Simulation summary

compound, symmetry, system, method, remark, result
gas-phase electron-impact dissociative ionization e + HfHF3 → HfF3⁺ + H + 2e, -, -, r2SCAN-D4//ωB97X-D3(BJ), not checked against measurements, thermochemical onset at 0 K 11.34 eV
"cleavage of chlorine from surface-bound AlH2Cl, with AlH2 and Cl both staying adsorbed, on RuAl(100) terminated by aluminum", -, -, r2SCAN+rVV10//rev-vdW-DF2, the same calculation in rev-vdW-DF2 missed its lab check, reaction barrier measured from the adsorbed reactant 0.80 eV; E_TS relative to the gas-phase reactant -1.90 eV
W(110) (clean surface), -, "reaction CHO2* → H* + CO2 at a full inhibitor layer of HCOOH (bound by HCOOH → CHO2* + ½ H2; 7.4 per nm²), surface cell area 1.48 nm²", rev-vdW-DF2//r2SCAN+rVV10, r2SCAN+rVV10 missed its lab check on layers' densities and losses; a higher saddle may lie on the way, activation energy E_a 1.52 eV
tetragonal (P42/nmc) ZrO2 with Ni on 9.38% of the cation sites and compensating vacancies on 4.69% of the O sites, -, "stress-free, one quasi-random Zr29Ni3O61 cell", r2SCAN, not checked against measurements, short lattice constant of the pseudocubic cell 5.080 Å; intermediate axis length of the pseudocubic unit cell 5.118 Å; longest pseudocubic lattice parameter 5.132 Å
"aqueous Ge(GeH3)(SiH3)(OH)-SiH3 + HF2⁻ reaction (Ge–Si cleavage, SiGe cluster model)", -, "1 M etchant, +3 explicit H2O, direct reaction, no adduct formed", LC-ωPBE-D3(BJ)/SMD//B3LYP-D4, this method missed its lab check, "G_rel of the reactant complex (RC) at 25 °C, with the infinitely separated reactants set to zero 22.2 kJ/mol; ΔG(INT) relative to isolated reactants (bond cleaved, new group on central atom, T = 25 °C) 150.6 kJ/mol; Gibbs free energy of TS2 (3 H transfers) relative to the separated reactants at 25 °C 156.7 kJ/mol; ΔG_PC relative to isolated reactants (T = 25 °C) 2.9 kJ/mol"
4H-SiC, P63mc, "Er on Si's site, 4H polytype, quasi-cubic (k) Si site, charge -1, no free-carrier scattering, 1e20 defects/cm³", r2SCAN + T-matrix and Boltzmann transport, this method missed its lab check on dopants that give free carriers; the defect's scattering is probably a little low, average rate of phonon scattering by defects at 2 THz 6.9 ns⁻¹; average rate of phonon scattering by defects at 3 THz 880 ns⁻¹; average rate of phonon scattering by defects at 4 THz 150 ns⁻¹; average rate of phonon scattering by defects at 6 THz 67 ns⁻¹; average rate of phonon scattering by defects at 8 THz 83 ns⁻¹; average rate of phonon scattering by defects at 12 THz 85 ns⁻¹
H2 on Rh(111) in the presence of preadsorbed acac (2.5 ligands/nm²), -, "1.57 nm² cell, acac: acetylacetonate", r2SCAN+rVV10//rev-vdW-DF2, the same calculation in rev-vdW-DF2 missed its lab check on clean surfaces; it may split as it lands; the slab's lower magnetic state isn't used; the clean surface's cell may differ in width, "change in adsorbate binding energy from the clean surface (positive = weakened, negative = strengthened) 0.13 eV"
pristine AlN(11-20), -, "reaction InCH3(g) → InCH3* (adsorption of a growth species), cell area 1.07 nm²", r2SCAN+rVV10, charges from the smooth valence density, Bader charge of the adsorbed In atom 0.54 e; Bader charge of the adsorbed C atom -0.80 e